Calculated properties

We ran DFT (r2SCAN) on Ba5Bi2O9(O2) in Amm2 and found that its atomic volume is 17.1 Å³/atom.
When the gallium ruthenium chloride GaRuCl7 in P-1 is calculated with r2SCAN+rVV10, the computed minimum direct energy gap is 0.67 eV.
We ran r2SCAN+U fit to orders, Monte Carlo on the nickel cobalt oxide Ni4CoO5 in I4/m (transition: Néel) and found that its T_N (fit to magnetic configurations) is 332 K.
We ran DFT (r2SCAN) on TiAuAl in P63/mmc (no spin) and found that its B0 is 144 GPa.
When the manganese palladium chloride MnPd2Cl6 in P-31m is calculated with r2SCAN+U+rVV10, the net magnetization is 0.00 μB/atom.
When CaCe(AsO4)2 in I-4m2 is calculated with DFT (r2SCAN), the net magnetization is 0.00 μB/atom.
When Co2Fe2As3S5 in P1 is calculated with DFT (r2SCAN), the site magnetic moment (max.) is 1.28 Bohr magnetons and the net magnetization is 0.07 T.
We ran DFT (r2SCAN) on the tantalum tungsten boride TaW3B2 in Fmm2 and found that its shear modulus is 186.2 GPa and its E-modulus is 469 GPa.
We ran DFT (r2SCAN) on the strontium molybdenum fluoride SrMoF6 in Fm-3m and found that its atomic volume is 20.9 Å³/atom.
When GdMgIn in P-62m is calculated with DFT (r2SCAN), the formation energy per atom is -0.48 eV/atom.
We ran r2SCAN+rVV10 on SnBrF in P4/nmm and found that its computed minimum direct energy gap is 2.32 eV.
When the Ho-Pt compound HoPt4 in I4/m is calculated with DFT (r2SCAN), the atomic volume is 17.0 Å³/atom.